Simulation summary

compound; symmetry; method; result
AuPd7; Fm-3m; OFR2; density of states within about 0.2 eV of the Fermi energy 1.837 states/eV per atom
Ca3SiO5 (tricalcium silicate); I4/mcm; rigid-ion Morse (force field); lowest optical phonon frequency at Γ (imaginary shown as negative) -56.22 cm⁻¹
Co3PdNi4; Cm; EAM (force field); cell volume per atom 11.6 Å³ per atom
GeBi2Sb2Te7; P-3m1; r2SCAN+rVV10; harmonic average of the effective mass of holes over crystal directions 0.105 mₑ